DFT results

With r2SCAN meta-GGA, we obtain for TiNbSb (P4/nmm, no. 129) an electronic DOS in a window of about ±0.2 eV centered on the Fermi energy of 0.508 states/eV per atom, a Hill shear modulus of 82.40 GPa, an E_VRH of 207.6 GPa, a total-energy difference E − E_I4mm of 14.33 meV per atom, a Poisson's ratio (Hill) of 0.259 and an isotropic aggregate VP of 5.706 km/s.

Calculations on Nb2Al (I4/mmm, no. 139) (fixed Nb2In cell) with OFR2 yield an electronic DOS in a window of about ±0.2 eV centered on the Fermi energy of 1.024 states/eV per atom and a mean Fermi velocity ⟨vF⟩ of 2.940 10⁵ m/s.

Calculations on Fe2Co3Pt2Ni (Pmm2, no. 25) with r2SCAN-L yield an electronic DOS in a window of about ±0.2 eV centered on the Fermi energy of 0.751 states/eV per atom, a spin polarisation of the electronic states near the Fermi level of -63.98 % and a maximum local spin moment of 2.849 Bohr magnetons.

Calculations on AgCu4S4 (P-3m1) with rSCAN yield an electronic DOS in a window of about ±0.2 eV centered on the Fermi energy of 0.240 states/eV per atom.

Calculations on MoFeIr2 (P4/mmm, no. 123) (under uniaxial strain of -2.4% in the [001] direction) with r2SCAN+SOC yield an electronic DOS in a window of about ±0.2 eV centered on the Fermi energy of 0.680 states/eV per atom, a mean Fermi velocity ⟨vF⟩ of 4.035 10⁵ m/s, an elastic strain energy of 10.65 meV per atom and a tension-positive uniaxial stress of -10.44 GPa.

With PBEsol+SOC, we obtain for WCo5 (Cmmm, no. 65) an electronic DOS in a window of about ±0.2 eV centered on the Fermi energy of 1.227 states/eV per atom, a maximum local spin moment of 1.233 Bohr magnetons and a maximum absolute m_orb over all atomic sites of 0.057 Bohr magnetons.

Calculations on IrPd3 (Pm-3m, no. 221) with HSE12 yield an electronic DOS in a window of about ±0.2 eV centered on the Fermi energy of 0.578 states/eV per atom.

With GGA-PBEsol, we obtain for Co3PdNi4 (Pmm2, no. 25) an electronic DOS in a window of about ±0.2 eV centered on the Fermi energy of 1.142 states/eV per atom, a spin polarisation of the electronic states near the Fermi level of -72.69 % and a maximum local spin moment of 1.786 Bohr magnetons.

With SCAN+rVV10, we obtain for Ni2Ge (P-62m, no. 189) (fixed Pt2Ge cell) an electronic DOS in a window of about ±0.2 eV centered on the Fermi energy of 0.437 states/eV per atom.

Calculations on WAg7 (I4/mmm, no. 139) with v2-sregTM yield an electronic DOS in a window of about ±0.2 eV centered on the Fermi energy of 0.591 states/eV per atom.

Calculations on Ca2CuO3 (Immm) with r2SCAN meta-GGA yield an electronic DOS in a window of about ±0.2 eV centered on the Fermi energy of 0.113 states/eV per atom.

Calculations on Al3Mo2Cu (P4/mmm, no. 123) (-2% isotropic strain within the (001) plane) with r2SCAN meta-GGA yield an electronic DOS in a window of about ±0.2 eV centered on the Fermi energy of 0.513 states/eV per atom and a mean in-plane stress σ∥ (positive = tensile) of -5.130 GPa.

With vdW-DF-cx, we obtain for Pb3ZnSTe3 (R3m, no. 160) (fixed Hg3ZnSTe3 cell) an electronic DOS in a window of about ±0.2 eV centered on the Fermi energy of 0.403 states/eV per atom.

With PBEsol+SOC, we obtain for UIrGa5 (P4/mmm, no. 123) (under uniaxial strain of +1.5% in the [100] direction) an electronic DOS in a window of about ±0.2 eV centered on the Fermi energy of 0.669 states/eV per atom.

With r2SCAN meta-GGA, we obtain for SrPtCuGa2 (P4/nmm, no. 129) (remark: doubtful) an electronic DOS in a window of about ±0.2 eV centered on the Fermi energy of 0.466 states/eV per atom.

Calculations on PtTaNbTe6 (Cm) with rVV10 yield an electronic DOS in a window of about ±0.2 eV centered on the Fermi energy of 0.268 states/eV per atom.